Computed values

clean (110) surface of molybdenum, isopropanol adsorbed, 1.12 nm² supercell; transition-state theory on r2SCAN+rVV10; Arrhenius activation energy of molecular desorption (250 °C): 1.12 eV; log10 of the prefactor of molecular desorption in s⁻¹ (250 °C): 16.8; log10 of the rate constant of molecular desorption in s⁻¹ (150 °C): 3.5; log10 of the rate constant of molecular desorption in s⁻¹ (250 °C): 6.1; log10 of the rate constant of molecular desorption in s⁻¹ (350 °C): 7.8; log10 of the rate constant of molecular desorption in s⁻¹ (450 °C): 9.0
AuCd-type IrMo, r²SCAN geometry, b < a < c setting; r2SCAN+SOC; product ρλ of resistivity and mean free path (constant mean free path, along a): 7.53 ×10⁻¹⁶ Ω m²; product ρλ of resistivity and mean free path (constant mean free path, along b): 6.29 ×10⁻¹⁶ Ω m²; product ρλ of resistivity and mean free path (constant mean free path, along c): 8.58 ×10⁻¹⁶ Ω m²; product ρλ of resistivity and mean free path (constant mean free path, from the conductivity's mean over directions): 7.35 ×10⁻¹⁶ Ω m²